First-principles data

hafnium on the molybdenum site near the a-HfO$_{2}$/1L-MoS$_{2}$ interface, in monolayer MoS$_{2}$, 3.0 Å from interface 2, coordinated by 6 S / HISS (remark: one site in one model; a broken-symmetry spin state) / trap level E$_{t}$(+1/0) measured from E$_{V}$ of the MoS$_{2}$ monolayer: 0.18 eV / trap level E$_{t}$(0/-1) measured from E$_{V}$ of the MoS$_{2}$ monolayer: 0.71 eV
O vacancy near the interface of an amorphous SiO$_{2}$ layer on a MoS$_{2}$ monolayer, at a depth of 1.8 Å in amorphous SiO$_{2}$ from interface 1 / HISS (remark: one site in one model; a metastable level in HSE06; includes a wider rearrangement of the stack; the same calculation in HSE06 missed its lab check) / trap level E$_{t}$(+2/+1) measured from E$_{V}$ of the MoS$_{2}$ monolayer: 1.18 eV
O DB with two Al back bonds near the amorphous Al$_{2}$O$_{3}$/monolayer MoS$_{2}$ interface, at a depth of 1.3 Å in amorphous Al$_{2}$O$_{3}$ from interface 1 / r2SCAN+rVV10 (remark: one site in one model; a metastable level in HSE06; the defect moves or rebonds away from this site; the same calculation in HSE06 missed its lab check) / trap level E$_{t}$(0/-1) measured from E$_{V}$ of the MoS$_{2}$ monolayer: 0.14 eV